Calculated properties

Calculations on Y₀.₇P₀.₃O₁.₈ on GaN with r2SCAN with hybrid band edges (remark: a learned potential made the glass) yield a valence-band edge of the semiconductor above that of the insulator of 1.18 eV.
With r2SCAN with hybrid band edges, we obtain for Be₀.₉Zr₀.₁O₁.₁ on GaN (remark: a learned potential made the glass) a valence-band edge of the semiconductor above that of the insulator of 1.781 eV.
Calculations on La₀.₈Zn₀.₂O₁.₄ on GaN with r2SCAN with hybrid band edges (remark: a learned potential made the glass) yield a valence-band edge of the semiconductor above that of the insulator of 0.241 eV.
With r2SCAN with HSE06 band edges, we obtain for crystalline Ta₃NbC₄/ZrO₂, interfacial oxygen 2 nm⁻² (remark: a learned potential made the glass; doubtful) a hole injection barrier of 3.435 eV.
With r2SCAN with HSE06 band edges, we obtain for crystalline Ir₃Au/Al₂O₃ (remark: a learned potential made the glass; doubtful) a hole injection barrier of 3.215 eV.
With r2SCAN with hybrid band edges, we obtain for Hf₂P₂O₉ on 4H-SiC (remark: a learned potential made the glass) a valence-band edge of the semiconductor above that of the insulator of 2.47 eV.
With r2SCAN with HSE06 band edges, we obtain for crystalline MoZr/ZrO₂, interfacial oxygen 4.5 nm⁻² (remark: a learned potential made the glass; doubtful) a hole injection barrier of 4.151 eV.
With r2SCAN with hybrid band edges, we obtain for Sc₀.₆Hf₀.₄O₁.₇ on GaN (remark: a learned potential made the glass) a valence-band edge of the semiconductor above that of the insulator of 1.157 eV.